DFT results

Compound & Symmetry & Method & Result \\
\hline
germanium diphosphide & Pbam & r2SCAN+rVV10 shifted to the HSE06 gap & refractive index at long wavelengths 3.23; electronic permittivity 10.5; refractive index at 589 nm 3.66; birefringence at long wavelengths 0.065; birefringence at 589 nm 0.063; onset of direct absorption at 1 per μm 1.85 eV \\
Mg2O6SbSc & R3 & r2SCAN shifted to the HSE06 gap & refractive index at long wavelengths 1.86; electronic permittivity 3.46; refractive index at 589 nm 1.89; birefringence at long wavelengths 0.024; birefringence at 589 nm 0.025; Abbe number 44 \\
AgBr4KMg & P2_1/m & r2SCAN+rVV10 shifted to the HSE06 gap & refractive index at long wavelengths 1.80; electronic permittivity 3.23; refractive index at 589 nm 1.83; birefringence at long wavelengths 0.044; birefringence at 589 nm 0.045; Abbe number 32 \\
CrO4W & Pc & r2SCAN+U shifted to the HSE06 gap & refractive index at long wavelengths 2.80; electronic permittivity 7.82; refractive index at 589 nm 2.51; birefringence at long wavelengths 0.089; birefringence at 589 nm 0.459; onset of direct absorption at 1 per μm 1.04 eV \\